Simulation summary

* glassy GeSbSe (atomic ratio Ge:Sb:Se = 49:18:33): r²SCAN with HSE06's shift (remark: a learned potential made the glass) n at 1550 nm 4.435